Computed values

[optB88-vdW] Ta₄VC₅ (R-3m), P_C (site 1 of 3), 20% P: density of states within about 0.4 eV of the Fermi level = 0.541 states/eV per atom